SrCaTi2O6 in Pmn21 by r²SCAN => crystal density 4.58 g/cm³, ΔE vs. competing phases 14 meV atom⁻¹, cohesion energy 6.47 eV per atom